With r2SCAN, we obtain for orthorhombic Sc₅As₂Se₂ (space group Cmce) a N_3d(EF) of Sc in states/(eV·Sc atom) of 0.92, a N_4s(EF) of As in states/(eV·As atom) of 0.008, a N_4p(EF) of As in states/(eV·As atom) of 0.070 and a N_4p(EF) of Se in states/(eV·Se atom) of 0.037.

Calculations on orthorhombic MgHf₆Rh₅ (space group Immm) with r2SCAN yield an imaginary dielectric function ε2 (interband only) at 3 eV of 11 and an imaginary dielectric function ε2 (interband only) at 5 eV of 12.

Calculations on triclinic FeAl₂SnO₆ (space group P1) with r2SCAN+U yield an occupation n_5p per Sn atom of 0.9, a normalized first moment of the occupied Sn 5p projected density of states about the VBM of -5.95 eV, an occupation n_2p per O atom of 5.1 and a normalized first moment of the occupied O 2p projected density of states about the VBM of -4.61 eV.

Calculations on trigonal NaTl₂AlBr₆ (space group P-3m1) with r2SCAN+rVV10 shifted to the HSE06 gap yield a refractive index for 589 nm light polarised normal to the c axis of 2.01 and a refractive index for 589 nm light polarised parallel to the c-axis of 1.95.